## tetragonal strontium titanate, V_O-Al_Ti complex, charge +2, spin 1/2, on the O site with 4 Sr and 2 Ti at a mean 2.49 Å, about C1 symmetry, nucleus: Sr with 11 O at 2.63 to 2.88 Å, 2.78 Å from the atom with the most spin, mean of 2 alike
r2SCAN on HSE06 geometries results
remark: some of the distortion may be the host's own; the isotropic part lacks core polarization
isotropic ⁸⁷Sr hyperfine coupling constant: 1.15 MHz
b(⁸⁷Sr) (hyperfine convention A∥ = a + 2b): -0.31 MHz